Calculated properties

According to transition-state theory on r²SCAN+rVV10 (no better than guessing on published processes), the initial uptake of bis(cyclopentadienyl)ruthenium with no inhibitor on bare Co(0001) as against amorphous SiO₂ with 4.1 × 10¹⁴ OH/cm² (precursor gas at 10 Pa) (remark: this method missed its lab check on sticking probabilities; first steps on ideal surfaces, not a film's selectivity; one patch of a glass that a learned potential made; the slab has a lower form; this approach missed its lab check on selectivity; uptake on Co(0001) may be too high) has a base-10 logarithm of the uptake rate on Co(0001) relative to SiO₂ at 150 °C of 18.2, a base-10 logarithm of the uptake rate on Co(0001) relative to SiO₂ at 250 °C of 14.6 and a base-10 logarithm of the uptake rate on Co(0001) relative to SiO₂ at 350 °C of 12.2.